Simulation summary

r²SCAN run on Ba3ScRu2O9 (space group P-3m1) finished: magnetization M = 0.0 μB per atom
r²SCAN run on Sc4AuPSe2 (space group #10) finished: lightness (L*) = 65, a* value = 2, b* coordinate in CIELAB colour space = 4, chroma C* = 5
r²SCAN run on Mg17PdZn11 (space group Cm) finished: plasma energy ħω_p = 4.25 eV, root mean square (RMS) electron velocity on the Fermi surface = 6.56 ×10⁵ m/s, bulk resistivity × electron mean free path = 19.0 ×10⁻¹⁶ Ω m², ħω_p,min = 4.17 eV, maximum plasma energy ħω_p = 4.38 eV, ρ_0λ along the best axis = 17.8 ×10⁻¹⁶ Ω m²
r2SCAN+rVV10 run on InSn2Bi (space group #122) finished: nearest-neighbour In–Sn distance = 2.82 Å, nearest-neighbour Sn–Bi distance = 2.95 Å
HSE06 run on RbSrIrH6 (space group F-43m) finished: calculated bandgap = 4.5 eV
r2SCAN+U run on Gd2V2O7 (space group #5) finished: volume = 15 Å^3/atom
r²SCAN run on BaCaPt2Sn4 (space group Amm2) finished: real part of the dielectric function at 633 nm = 3.0, absorptive part ε_2 of the complex permittivity for 633 nm light = 15
r²SCAN run on MgTi2 (space group #139) finished: main component V_zz of the EFG tensor at Mg = -1.62 ×10²¹ V/m², (V_xx − V_yy)/V_zz at the Mg site = 0.00, absolute value of the nuclear quadrupole coupling constant of magnesium = 7.78 MHz, highest nuclear quadrupole resonance frequency of magnesium = 2.33 MHz, main component V_zz of the EFG tensor at Ti = -1.00 ×10²¹ V/m², (V_xx − V_yy)/V_zz at the Ti site = 0.00
r²SCAN run on TiMn (space group #221) finished: magnetic polarization J = 0.40 T, spin polarization at the Fermi level = -76 %
r²SCAN run on Pd2In2Sn (space group #59) finished: N(E_F) = 0.28 per eV per atom
r²SCAN run on La2Ru2Al (space group #71) finished: reflectance dip wavelength = 630 nm, reflectivity at the dip = 52 %
HSE06 run on BaCuCrSe3 (space group P21/m) finished: calculated E_g (direct) = 1.07 eV